First-principles data

Within HSE06 ΔSCF on r2SCAN geometries, nitrogen replacing oxygen complexed with magnesium replacing scandium in cubic scandium oxide (charge 0, on the Sc site with 6 O at 2.08 to 2.16 Å, atom: Sc with 1 N at 2.04 Å and 5 O at 2.05 to 2.13 Å, 2.0 Å from the defect) (remark: such values missed their lab check, which had only other elements) is found to have a Sc 2p core-level shift relative to the same site in the perfect crystal of -1.00 eV and a ΔEB(Sc 2p) relative to the perfect-crystal Sc site average of -1.03 eV.